Computed values

crystal & space group & system & theory & remark & result \\
\hline
gaseous (CF3)2CFOCH2 & - & - & ωB97M-V//ωB97X-D3(BJ) & not checked against measurements & AIE 7.90 eV \\
Ba-substituted perovskite SrTiO3 (3 Ba on Sr sites per 4 formula units) & - & lowest arrangement found, (001) film at 0% biaxial strain, space group Pm, pseudocubic axes a ≤ b, single domain at 0 K and fixed strain & DFT-PBEsol & the same calculation in r2SCAN+rVV10 missed its lab check; functionals disagree over twofold along one direction; for one orientation of the dopants; the cell is polar, so this may be a frozen ferroelectric's response; omits the quantum motion that keeps real SrTiO3 non-polar & lowest principal static dielectric constant 46.1; intermediate principal static dielectric constant 93.7; maximum static dielectric eigenvalue ε_max 97.1 \\
hydroxylated monoclinic HfO2(-111) surface (2.3 terminal OH/nm², 2.3 bridging OH/nm²) & - & surface Hf atom (bonded to 6 O, and to Cl of the adsorbate; 1.8 Å below the adsorbate-free surface's top heavy atom; one of 2 alike) beside the adsorbed product of the step O-H* + ZrCl4 → O-ZrCl3* + HCl, adsorption density 0.76 nm⁻² & HSE06 ΔSCF on r²SCAN+rVV10 geometries & its lab check passed, but had no case like this; the product may have lower forms; less sure for a transition metal in a compound & ΔEB(Hf 4f7/2) relative to the substrate line 0.16 eV \\
V_O + NH complex near the a-Al2O3/a-InGaZn4O7 interface & - & in the amorphous Al2O3, 0.1 Å away from interface 1 & TASK & one site in one model; shallow levels aren't counted; the passivant doesn't stay bonded at the defect; includes a wider rearrangement of the stack & preferred charge state for a Fermi level at the valence band top of amorphous InGaZn4O7 2 e; defect charge state with the Fermi level at the conduction band edge of amorphous InGaZn4O7 0.00 e \\
CH3C(O)CHCHC(CC)CC/Ru(10-11) & - & - & rev-vdW-DF2 & - & minimum adsorbate–surface C–Ru distance 2.06 Å; minimum adsorbate–surface O–Ru distance 2.13 Å; longest C–C bond in the adsorbed species 1.51 Å; internal C-O bond length of the adsorbate 1.38 Å \\
amorphous phase of In-Ga-Zn-O with 1:2:1 cation stoichiometry & - & Ga atom (bonded to 4 O; 3.72 Å from the defect) (the lower in coupling of 2 such) at an O vacancy (charge 0; the missing O was bonded to 3 In and 1 Ga; nearest metals In at 1.3 Å, Ga at 2.0 Å, In at 2.4 Å, In at 2.5 Å and Zn at 3.1 Å) & LAK on r²SCAN geometries & such values missed their lab check; a learned potential made the glass; the sign means little, as η is near 1 & C_Q(⁷¹Ga) 18.2 MHz \\
amorphous phase of In-Ga-Zn-O with 5:1:6 cation stoichiometry & - & metal with a share of the trapped electrons at interstitial H (charge -1; with two electrons trapped on metals) & r²SCAN ΔSCF & not checked against measurements; a learned potential made the glass; without the cell's charged background, about 0.2 eV higher per unit of positive charge; most sites may ionize in a larger cell; some sites aren't minima in HSE06; most sites include a lasting rearrangement of the glass; most sites are probably less stable than at charge +1 & Zn 2p XPS binding-energy shift from the element's average in the defect-free film (lowest of 7 sites occupied by Zn) -0.53 eV; highest Zn 2p core-level shift among 7 Zn sites, relative to the mean Zn 2p binding energy of the defect-free film 0.35 eV \\
β-Si3N4(0001) bearing 6.0 NH2 groups and 6.0 NH groups per nm² & - & reaction N-H* + SiMe2(NMe2)2 → N-SiMe(NMe2)2* + CH4 (first ligand exchange), 1.50 nm² surface cell & ωB97M-V//r²SCAN+rVV10 with a CCSD(T) cluster correction & not checked against measurements & pre-reaction adsorption energy, negative when bound -0.64 eV; E_rxn (separated products vs. separated reactants) -1.21 eV; reaction energy to the adsorbed product state, referenced to the separated reactants, before desorption -1.44 eV; energy of desorption of the gaseous product 0.23 eV \\
Al(C2H5)F* fragmentation step giving AlF* + C2H5* on a NiAl(110) slab with an Al/Ni mixed termination & - & - & optB88-vdW//rev-vdW-DF2 & the same calculation in rev-vdW-DF2 missed its lab check; the saddle has no imaginary mode on a rigid slab & intrinsic activation energy of the surface step, from the adsorbed reactant 0.91 eV \\
amorphous In-Ga-Zn oxide (In:Ga:Zn = 1:1:2) & - & O atom (bonded to 1 In, 1 Ga and 1 Zn; 1.81 Å from the defect) at interstitial H (charge +1; as a hydroxyl; nearest metals Ga at 2.4 Å, Ga at 2.6 Å, In at 2.8 Å, Zn at 3.1 Å and In at 3.3 Å) & HSE06 on r²SCAN geometries & such values missed their lab check; a learned potential made the glass; the sign means little, as η is near 1 & ¹⁷O NMR quadrupolar coupling parameter C_Q 3.83 MHz \\
amorphous oxide of Ga and Zn in the atomic ratio 2:1 & - & O atom (bonded to 1 Ga and 2 Zn; 3.12 Å from the defect) at interstitial H (charge +1; as a hydroxyl; nearest metals Ga at 2.4 Å, Zn at 2.5 Å, Zn at 2.5 Å, Ga at 2.7 Å and Ga at 2.8 Å) & DFT-r2SCAN & not checked against measurements; a learned potential made the glass; without the cell's charged background, about 0.2 eV higher per unit of positive charge; with the core hole its sign may differ & initial-state O 1s binding energy relative to the average for oxygen in the defect-free film -0.35 eV; ΔEB(O 1s, initial state) with respect to the same site in the defect-free cell 0.09 eV \\
substitutional O on one Al site 1.1 Å below the Al-terminated Al3Ti(110) surface & - & O does not stay on-site when relaxed & RPBE on rescaled rev-vdW-DF2 geometries & the same calculation in rev-vdW-DF2 missed its lab check on pure metals; metastable, as a structure with a displaced host atom lies lower & E_f(O_Al) referenced to H2O(g) − H2(g) and solid Al 0.67 eV; ΔE_seg (this site minus the equivalent site at 4.0 Å depth) -0.55 eV \\
anatase polymorph of TiO2 & - & (101)-oriented film under +0.5% biaxial strain, space group C2/m & DFT-PBEsol & not checked against measurements & computed E_gap 2.1 eV \\
OH-terminated amorphous SiO2 (4.1 OH nm⁻²) & - & reaction [C4H12NSi]* + Mo(cht)(CO)3 → [C4H12NSi]Mo(cht)(CO)2* + CO (Mo(cht)(CO)3 = tricarbonyl(cycloheptatriene)molybdenum) at a full inhibitor layer of bis(dimethylamino)dimethylsilane (bound by SiMe2(NMe2)2 + H* → SiC4H12N* + C2H7N; 2.1 per nm²), 1.45 nm² supercell & optB88-vdW//r²SCAN+rVV10 & not checked against measurements; from a constrained structure, not a true saddle; one patch of a glass that a learned potential made; the reference layer relaxed to a lower form; the slab has a lower form & transition-state energy relative to the separated reactants 0.59 eV; activation energy Ea referenced to the adsorbed state 1.68 eV \\
isolated neutral Ni–Sb atom pair & - & lowest potential curve found, separated-atom asymptote set to zero & scalar-relativistic r²SCAN & not checked against measurements & energy relative to the separated atoms at R = 0.7 Å 659.5 eV; energy relative to the separated atoms at R = 0.8 Å 403.4 eV; energy relative to the separated atoms at R = 0.9 Å 253.5 eV; energy relative to the separated atoms at R = 1 Å 158.3 eV; energy relative to the separated atoms at R = 1.1 Å 97.87 eV; energy relative to the separated atoms at R = 1.2 Å 60.64 eV \\
InGaZnO4 in a low-density amorphous state at 4.75 g/cm³ & - & Ga atom (bonded to 4 O; 2.89 Å from the defect) at an O vacancy (charge +2; the missing O was bonded to 1 In, 1 Ga and 1 Zn; nearest metals Zn at 2.0 Å, In at 2.3 Å, Ga at 2.9 Å, Zn at 3.2 Å and Ga at 3.3 Å) & LAK on r²SCAN geometries & such values missed their lab check; a learned potential made the glass & C_Q(⁷¹Ga) 25.3 MHz \\
the reaction CH3C(O)O* → CH2C(O)O* + H* on Rh(211) & - & - & harmonic transition-state theory on RPBE//rev-vdW-DF2 & - & log10 of the forward rate constant in s⁻¹ at 200 °C -4.3; log10 of the forward rate constant in s⁻¹ at 300 °C -1.5; log10 of the forward rate constant in s⁻¹ at 400 °C 0.5; log₁₀(k_−1/s⁻¹), reverse step, per site with θ = 1 for each reacting adsorbate, T = 300 °C 6.6 \\
the second transition state in the aqueous cleavage of the B-N bond of B(OH)2-NHBH2 (a cluster model of boron nitride) by H3PO4 & - & 3 further explicit waters, etchant at 1 mol/L, associative path; at this point: H transfer & B3LYP-D4/C-PCM & - & d(B–N) for the bond to the leaving group 1.525 Å; imaginary frequency (absolute value) 368 1/cm \\
ordered Hf0.5Zr0.5O2 & Pc & vacant Hf site, polar orthorhombic phase, Hf and Zr in alternate (001) planes, charge -1, spin 1/2, about C1 symmetry, nucleus: Zr with 7 O at 2.04 to 2.29 Å, 5.12 Å from the atom with the most spin & DFT-HSE06 & the state is in doubt; the isotropic part lacks core polarization & ⁹¹Zr dipolar hyperfine term T (A∥ = a_iso + 2T) -0.09 MHz \\
hexagonal La2O3 & - & Si on the La site, most stable geometry for each charge state & DFT-HSE06 & not checked against measurements & ΔE_form at ε_vol = -1.5% (hydrostatic), q = +1, EF at VBM -16 meV; ΔE_form at ε_vol = +1.5% (hydrostatic), q = +1, EF at VBM -5 meV; E_form(ε_biax = -2%) − E_form(ε_biax = 0), (001) plane, q = +1, EF = EV -546 meV; E_form(ε_biax = +2%) − E_form(ε_biax = 0), (001) plane, q = +1, EF = EV 418 meV; formation enthalpy change of the defect in charge state +1 with uniaxial loading along [100] to -1% strain, preferred orientation, Fermi energy at the valence-band edge -13 meV; formation enthalpy change of the defect in charge state +1 with uniaxial loading along [100] to +1% strain, preferred orientation, Fermi energy at the valence-band edge 49 meV \\
GeH4 adsorbed on bare TiN(111), ending in Ti & - & coverage 1.08 per nm², reacted: split into GeH (on Ti) and 3 × H (on Ti), 3 Ge-H bonds opened & rev-vdW-DF2 & - & shortest Ge-Ti bond length between adsorbate and surface 2.58 Å \\
cyclo[CH(SiH2)CHCHCHCH]_ads → cyclo[CH(SiH)CHCHCHCH]_ads + H_ads at the Co/Si-terminated CoSi(100) surface & - & - & rev-vdW-DF2 & not checked against measurements & reaction energy with each species adsorbed separately 0.32 eV \\
Fe & Im-3m & (110) cleavage through a layer of substitutional Pd on Fe sites, palladium sheet concentration 4.55/nm², equivalent to 1 in every 4 primitive planar cells, neutral supercell, split at an interlayer distance of 1.97 Å & DFT-PBEsol & - & normal traction Tn at rigid opening δ = 2.2 Å 6.46 GPa \\
amorphous phase of In-Ga-Zn-O with 3:1:2 cation stoichiometry & - & Zn atom (bonded to 4 O; 2.92 Å from the defect) at an O vacancy (charge +2; the missing O was bonded to 1 In, 1 Ga and 2 Zn; nearest metals Ga at 1.9 Å, In at 2.4 Å, Zn at 2.4 Å, Zn at 2.9 Å and Zn at 3.0 Å) & DFT-r2SCAN & not checked against measurements; a learned potential made the glass; includes a lasting rearrangement of the glass; without the cell's charged background, about 0.2 eV higher per unit of positive charge; with the core hole its sign may differ & initial-state Zn 1s binding energy relative to the average for zinc in the defect-free film 0.14 eV; ΔEB(Zn 1s, initial state) with respect to the same site in the defect-free cell 0.21 eV \\